DFT results

At the r²SCAN with a full core hole level, an O atom (neighbours Zn at 1.96 Å (which has 5 O), Zn at 2.06 Å (4 O), In at 2.17 Å (5 O), In at 2.31 Å (5 O)) in amorphous mixed oxide of indium, gallium and zinc in the atomic proportions 2:1:3 (quenched sample no. 7, free of defects, convolved with a 1 eV broadening function, energies calibrated on the observed peak of ZnO) (remark: not checked against measurements; a learned potential made the glass) shows an O K-edge absorption cross section at the 1st of 2 peaks of 1.04 Mb and a maximum cross-section σ_max of O K-edge absorption peak 2 of 2 of 0.48 Mb.
At the LAK with a full core hole on r²SCAN geometries level, an O atom (neighbours Ga at 1.87 Å (which has 4 O), Ga at 1.91 Å (4 O), In at 2.33 Å (6 O), In at 2.37 Å (7 O); 3.96 Å from the defect) at an O vacancy (charge 0; the missing O was bonded to 3 In and 1 Ga; nearest metals In at 2.0 Å, In at 2.1 Å, In at 2.1 Å, Ga at 2.3 Å and Ga at 4.0 Å) in amorphous In-Ga oxide (In:Ga = 2:1) (1 eV broadening, energy scale calibrated to ZnO's measured peak) (remark: not checked against measurements; a learned potential made the glass; it may ionize in a larger cell) shows an O K-edge absorption cross section at the 1st of 4 peaks of 1.03 Mb, a maximum cross-section σ_max of O K-edge absorption peak 2 of 4 of 1.09 Mb, an O K-edge NEXAFS cross section at the 3rd of 4 maxima of 0.50 Mb and an O K-edge NEXAFS peak height (absolute cross section, 4th of 4 peaks) of 0.45 Mb.
According to r²SCAN with a full core hole, an O atom (neighbours Ga at 1.81 Å (which has 4 O), In at 2.11 Å (6 O), In at 2.15 Å (5 O)) in amorphous mixed oxide of indium, gallium and zinc in the atomic proportions 2:3:1 (quenched sample no. 8, free of defects, convolved with a 1 eV broadening function, energies calibrated on the observed peak of ZnO) (remark: not checked against measurements; a learned potential made the glass) has an O K-edge absorption cross section at the 1st of 4 peaks of 1.21 Mb, a maximum cross-section σ_max of O K-edge absorption peak 2 of 4 of 0.73 Mb, an O K-edge NEXAFS cross section at the 3rd of 4 maxima of 0.55 Mb and an O K-edge NEXAFS peak height (absolute cross section, 4th of 4 peaks) of 0.29 Mb.
At the r²SCAN with half a core hole level, an O atom (neighbours Zn at 2.04 Å (which has 4 O), Zn at 2.08 Å (4 O), In at 2.19 Å (4 O), In at 2.20 Å (6 O); 2.49 Å from the defect) at an O vacancy (charge +2; the missing O was bonded to 4 In; nearest metals In at 2.4 Å, In at 2.4 Å, In at 2.5 Å, In at 2.7 Å and Zn at 3.0 Å) in amorphous In-Zn mixed oxide with a molar In-to-Zn ratio of 1:2 (smeared by 1 eV, energy axis anchored to the peak position measured for ZnO) (remark: not checked against measurements; a learned potential made the glass; the structure isn't a minimum in HSE06) shows an O K-edge absorption cross section at the 1st of 2 peaks of 1.20 Mb and a maximum cross-section σ_max of O K-edge absorption peak 2 of 2 of 0.79 Mb.
At the r²SCAN with a full core hole level, an O atom (of a hydroxyl; neighbours Zn at 1.98 Å (which has 4 O), Ga at 2.03 Å (5 O); H at 0.968 Å; 0.97 Å from the defect) at interstitial H (charge +1; as a hydroxyl; nearest metals Zn at 2.3 Å, Ga at 2.4 Å, Zn at 2.8 Å, Ga at 3.0 Å and Ga at 3.1 Å) in amorphous Ga-Zn mixed oxide with a molar Ga-to-Zn ratio of 2:1 (smeared by 1 eV, energy axis anchored to the peak position measured for ZnO) (remark: not checked against measurements; a learned potential made the glass) shows an O K-edge absorption cross section at the 1st of 3 peaks of 1.77 Mb, a maximum cross-section σ_max of O K-edge absorption peak 2 of 3 of 1.02 Mb and an O K-edge NEXAFS cross section at the 3rd of 3 maxima of 0.60 Mb.
At the r²SCAN with half a core hole level, an O atom (neighbours In at 2.11 Å (which has 6 O), Zn at 2.14 Å (5 O), In at 2.15 Å (5 O), In at 2.20 Å (6 O)) in amorphous In-Zn mixed oxide with a molar In-to-Zn ratio of 5:1 (quenched sample no. 4, free of defects, convolved with a 1 eV broadening function, energies calibrated on the observed peak of ZnO) (remark: not checked against measurements; a learned potential made the glass) shows an O K-edge absorption cross section at the 1st of 3 peaks of 1.12 Mb, a maximum cross-section σ_max of O K-edge absorption peak 2 of 3 of 0.90 Mb and an O K-edge NEXAFS cross section at the 3rd of 3 maxima of 0.92 Mb.
At the r²SCAN with half a core hole level, an O atom (neighbours Ga at 1.83 Å (which has 4 O), Ga at 1.85 Å (4 O), Ga at 1.86 Å (5 O); 2.79 Å from the defect) at an O vacancy (charge +2; the missing O was bonded to 2 Ga; nearest metals Ga at 2.5 Å, Ga at 2.9 Å, Ga at 3.2 Å, Ga at 3.4 Å and Ga at 3.6 Å) in amorphous Ga2O3 (1 eV broadening, energy scale calibrated to ZnO's measured peak) (remark: not checked against measurements; a learned potential made the glass; includes a lasting rearrangement of the glass) shows an O K-edge absorption cross section at the 1st of 3 peaks of 1.40 Mb, a maximum cross-section σ_max of O K-edge absorption peak 2 of 3 of 1.23 Mb and an O K-edge NEXAFS cross section at the 3rd of 3 maxima of 0.86 Mb.
At the LAK with a full core hole on r²SCAN geometries level, an O atom (neighbours Ga at 1.81 Å (which has 4 O), Zn at 2.00 Å (4 O), In at 2.08 Å (5 O); 2.46 Å from the defect) at an O vacancy (charge +2; the missing O was bonded to 1 In, 1 Ga and 1 Zn; nearest metals In at 2.2 Å, Ga at 2.5 Å, Zn at 2.7 Å, Zn at 2.7 Å and In at 3.5 Å) in amorphous mixed oxide of indium, gallium and zinc in the atomic proportions 3:2:1 (smeared by 1 eV, energy axis anchored to the peak position measured for ZnO) (remark: not checked against measurements; a learned potential made the glass) shows an O K-edge absorption cross section at the 1st of 2 peaks of 0.80 Mb and a maximum cross-section σ_max of O K-edge absorption peak 2 of 2 of 0.71 Mb.
At the r²SCAN with a full core hole level, an O atom (neighbours In at 2.08 Å (which has 5 O), In at 2.09 Å (6 O), In at 2.12 Å (5 O)) in amorphous InGaZnO4 with a low mass density of 4.75 g cm⁻³ (quenched sample no. 6, free of defects, convolved with a 1 eV broadening function, energies calibrated on the observed peak of ZnO) (remark: not checked against measurements; a learned potential made the glass) shows an O K-edge absorption cross section at the 1st of 2 peaks of 0.84 Mb and a maximum cross-section σ_max of O K-edge absorption peak 2 of 2 of 0.95 Mb.
At the r²SCAN with a full core hole level, an O atom (of a hydroxyl; neighbours Zn at 2.10 Å (which has 4 O), In at 2.21 Å (5 O), In at 2.28 Å (5 O); H at 1.007 Å; 1.01 Å from the defect) at interstitial H (charge +1; as a hydroxyl; nearest metals Ga at 2.5 Å, Zn at 2.6 Å, In at 2.7 Å, Zn at 2.8 Å and In at 3.0 Å) in amorphous mixed oxide of indium, gallium and zinc in the atomic proportions 2:1:1 (smeared by 1 eV, energy axis anchored to the peak position measured for ZnO) (remark: not checked against measurements; a learned potential made the glass; includes a lasting rearrangement of the glass) shows an O K-edge absorption cross section at the 1st of 3 peaks of 0.86 Mb, a maximum cross-section σ_max of O K-edge absorption peak 2 of 3 of 1.27 Mb and an O K-edge NEXAFS cross section at the 3rd of 3 maxima of 0.38 Mb.
At the LAK with a full core hole on r²SCAN geometries level, an O atom (neighbours Ga at 1.82 Å (which has 3 O), Ga at 1.89 Å (5 O), In at 2.10 Å (6 O); 2.7 Å from the defect) at an O vacancy (charge 0; the missing O was bonded to 3 Ga; nearest metals Ga at 1.4 Å, Ga at 1.6 Å, Ga at 2.3 Å, In at 3.2 Å and In at 3.7 Å) in amorphous In-Ga mixed oxide with a molar In-to-Ga ratio of 1:2 (smeared by 1 eV, energy axis anchored to the peak position measured for ZnO) (remark: not checked against measurements; a learned potential made the glass; includes a lasting rearrangement of the glass) shows an O K-edge absorption cross section at the 1st of 4 peaks of 0.69 Mb, a maximum cross-section σ_max of O K-edge absorption peak 2 of 4 of 0.81 Mb, an O K-edge NEXAFS cross section at the 3rd of 4 maxima of 1.01 Mb and an O K-edge NEXAFS peak height (absolute cross section, 4th of 4 peaks) of 0.48 Mb.
At the r²SCAN with half a core hole level, an O atom (neighbours Ga at 1.83 Å (which has 4 O), Ga at 1.89 Å (4 O), Zn at 2.18 Å (5 O), In at 2.50 Å (6 O); 3.86 Å from the defect) at an O vacancy (charge +2; the missing O was bonded to 3 Ga; nearest metals Ga at 1.9 Å, Ga at 2.1 Å, Ga at 2.4 Å, Ga at 3.3 Å and Ga at 3.3 Å) in amorphous mixed oxide of indium, gallium and zinc in the atomic proportions 1:3:2 (smeared by 1 eV, energy axis anchored to the peak position measured for ZnO) (remark: not checked against measurements; a learned potential made the glass; includes a lasting rearrangement of the glass) shows an O K-edge absorption cross section at the 1st of 3 peaks of 1.11 Mb, a maximum cross-section σ_max of O K-edge absorption peak 2 of 3 of 1.12 Mb and an O K-edge NEXAFS cross section at the 3rd of 3 maxima of 0.94 Mb.
At the LAK with a full core hole on r²SCAN geometries level, an O atom (neighbours In at 2.02 Å (which has 5 O), In at 2.08 Å (6 O), In at 2.09 Å (5 O)) in amorphous In-Ga mixed oxide with a molar In-to-Ga ratio of 1:1 (quenched sample no. 6, free of defects, convolved with a 1 eV broadening function, energies calibrated on the observed peak of ZnO) (remark: not checked against measurements; a learned potential made the glass) shows an O K-edge absorption cross section at the 1st of 3 peaks of 1.14 Mb, a maximum cross-section σ_max of O K-edge absorption peak 2 of 3 of 0.63 Mb and an O K-edge NEXAFS cross section at the 3rd of 3 maxima of 0.81 Mb.
At the LAK with a full core hole on r²SCAN geometries level, an O atom (neighbours Zn at 2.02 Å (which has 3 O), Zn at 2.05 Å (4 O), Zn at 2.08 Å (4 O), Zn at 2.11 Å (4 O), Zn at 2.17 Å (4 O); 2.75 Å from the defect) at an O vacancy (charge 0; the missing O was bonded to 4 Zn; nearest metals Zn at 1.7 Å, Zn at 1.8 Å, Zn at 1.9 Å, Zn at 2.1 Å and Zn at 3.2 Å) in amorphous In-Zn mixed oxide with a molar In-to-Zn ratio of 1:5 (smeared by 1 eV, energy axis anchored to the peak position measured for ZnO) (remark: not checked against measurements; a learned potential made the glass; it may ionize in a larger cell) shows an O K-edge absorption cross section at the 1st of 2 peaks of 1.20 Mb and a maximum cross-section σ_max of O K-edge absorption peak 2 of 2 of 0.40 Mb.
According to r²SCAN with a full core hole, an O atom (of a hydroxyl; neighbours Zn at 1.97 Å (which has 4 O), Zn at 2.00 Å (4 O), Zn at 2.38 Å (4 O); H at 0.982 Å; 0.98 Å from the defect) at interstitial H (charge +1; as a hydroxyl; nearest metals Zn at 2.3 Å, Zn at 2.4 Å, Ga at 2.8 Å, Zn at 3.1 Å and Ga at 3.2 Å) in amorphous In-Ga-Zn oxide (In:Ga:Zn = 1:1:2) (1 eV broadening, energy scale calibrated to ZnO's measured peak) (remark: not checked against measurements; a learned potential made the glass) has an O K-edge absorption cross section at the 1st of 2 peaks of 1.18 Mb and a maximum cross-section σ_max of O K-edge absorption peak 2 of 2 of 0.75 Mb.
At the LAK with a full core hole on r²SCAN geometries level, an O atom (neighbours Ga at 1.93 Å (which has 5 O), Zn at 2.08 Å (5 O), In at 2.18 Å (6 O), In at 2.34 Å (6 O)) in amorphous mixed oxide of indium, gallium and zinc in the atomic proportions 3:1:1 (quenched sample no. 7, free of defects, convolved with a 1 eV broadening function, energies calibrated on the observed peak of ZnO) (remark: not checked against measurements; a learned potential made the glass) shows an O K-edge absorption cross section at the 1st of 5 peaks of 0.96 Mb, a maximum cross-section σ_max of O K-edge absorption peak 2 of 5 of 0.70 Mb, an O K-edge NEXAFS cross section at the 3rd of 5 maxima of 0.71 Mb, an O K-edge NEXAFS peak height (absolute cross section, 4th of 5 peaks) of 0.62 Mb and an O K-edge NEXAFS peak height (absolute cross section, 5th of 5 peaks) of 0.38 Mb.